DFT results

DFT-PBEsol predicts that the band of the bend of OH bonded to In and Si (one mode per cell) at the reacting site after the step O-SiMe3* + InMe3 → O-InMe2* + SiMe4 (earlier: SiMe3(NMe2) binds at O-H and loses NMe2 as HNMe2) on α-cristobalite SiO2(101) with 4.9 single silanols per nm² (1.6 nm² cell) (remark: not checked against measurements; another conformer than in r2SCAN+rVV10; the product may have lower forms) has an infrared band strength per cell for out-of-plane polarisation of 48 km/mol.